Computed values

| Formula | Space group | System | Theory | Result |
|---|---|---|---|---|
| tetragonal Ga$_{4}$NP$_{2}$As | I-42m, no. 121 | strained +5.4% in shear between [110] and [001] | DFT-PBEsol | strain energy per atom 12.36 meV/atom; τ 4.066 GPa |
| cubic Cr$_{2}$Co | Fd-3m, no. 227 | biaxial ε$_{∥}$ = -1%, (111) plane | r2SCAN+rVV10 | strain energy per atom 3.183 meV/atom; mean in-plane normal stress in the tension-positive convention -4.590 GPa |
| orthorhombic Na$_{3}$Li$_{3}$TePo$_{2}$ | Imm2, no. 44 | uniaxial strain ε = +1.5% along [001] | DFT-PBEsol | strain energy per atom 0.561 meV/atom; σ (uniaxial, tension positive) 0.417 GPa |
| trigonal In$_{4}$P$_{3}$As | P3m1, no. 156 | +2.4% [0001] uniaxial strain, lateral dimensions fixed | GFN1-xTB (tight binding) | strain energy per atom 5.486 meV/atom; σ (uniaxial, tension positive) 2.681 GPa |
| trigonal Sr$_{2}$CaO$_{3}$ | P-3m1, no. 164 | biaxial ε$_{∥}$ = -0.5%, (0001) plane | DFT-PBEsol | strain energy per atom 0.590 meV/atom; mean in-plane normal stress in the tension-positive convention -1.009 GPa |
| cubic lithium nitride (Li$_{3}$N) | Pm-3m, no. 221 | uniaxial strain ε = -1% along [001] | PET-MAD-S 1.6 (machine-learned potential) | strain energy per atom 0.522 meV/atom; σ (uniaxial, tension positive) -1.180 GPa |
| beta-silicon nitride | P6$_{3}$/m, no. 176 | strained +3.38% in shear between [0001] and [1-100] | DFT-PBEsol | strain energy per atom 3.601 meV/atom; τ 3.259 GPa |
| cubic zinc telluride (ZnTe) | F-43m, no. 216 | uniaxial strain ε = +0.8% along [111] | PET-MAD-S 1.6 (machine-learned potential) | strain energy per atom 0.492 meV/atom; σ (uniaxial, tension positive) 0.657 GPa |